Simulation summary

Within SevenNet-0 (machine-learned potential), Gd3Ag3SiGe2 in No. 174 is found to have a transverse speed of sound in a polycrystal of 1.879 km/s and an elastic Debye temperature of 226.5 K.
Within DFT-r2SCAN, Y3Sc3C2 (yttrium scandium carbide) in No. 5 is found to have a density of states within about 0.4 eV of the Fermi level of 0.968 states/eV per atom, a shear modulus (Hill average) of 38.52 GPa, a Young's modulus (Hill average) of 95.97 GPa, an energy of mixing from Y3C and Sc3C in the Immm structure of 32.99 meV/atom, a Poisson's ratio (Hill average) of 0.246 and a longitudinal speed of sound in a polycrystal of 5.402 km/s.
Substitutional Zn on the Mg site (4-fold site) in Mg-Sc-Cu compound Mg2ScCu in No. 99 (12.5% Zn substitution) was studied in EV93, where its density of states within about 0.4 eV of the Fermi level equals 0.621 states/eV per atom.
Within DFT-HSE06, a (11-20) slab of Ru-Co-Ni compound RuCoNi2 in No. 166 (7.6 Å thick layer) (remark: doubtful: it includes the strain energy of another functional's geometry) is found to have a surface energy of 1.52 J/m2.
A neutral Zn vacancy in AcZn2PN4 in I-42m (32-atom cell, from the pure elements) was studied in MACE-MPA-0 (machine-learned potential), where its defect formation energy equals 1.76 eV.
Within DFT-PBEsol, a neutral Zn vacancy in Mg2ScZn in F-43m (32-atom cell, from the pure elements) (remark: doubtful) is found to have a defect formation energy of 1.88 eV.
Substitutional Se on the I site in caesium calcium iodide (CsCaI3) in No. 167 (substituted fraction x = 1/18) was studied in DFT-PBEsol, where its calculated widest gap near the Fermi level equals 3.064 eV and its calculated gap between filled and empty levels equals 0.049 eV.
Within DFT-HSE06, the (110) surface of ScHfIrCo in F-43m (4.5 Å film) (remark: doubtful: it includes the strain energy of another functional's geometry) is found to have a surface energy of 2.02 J/m2.
ordered MgS0.2Te0.8 in No. 119 was studied in DFT-PBEsol (remark: without LO-TO splitting), where its top optical phonon equals 306 cm-1.
A neutral Te monovacancy (site 3 of 6) in scandium sesquitelluride (Sc2Te3) in No. 2 (40-atom simulation cell, Sc-rich chemical potentials) was studied in N12 (remark: doubtful: it includes the strain energy of another functional's geometry), where its defect formation energy equals 0.72 eV.
A (101) slab of Ba-Ca-Pb compound BaCaPb in No. 129 (8.9 Å thick layer) was studied in HISS, where its electron affinity equals 3.68 eV.
A (001) slab of Mg-Ga-Al compound Mg6Ga5Al in No. 71 (6.4 Å thick layer) was studied in SCAN+rVV10 (remark: doubtful: it includes the strain energy of another functional's geometry), where its surface energy equals 0.86 J/m2.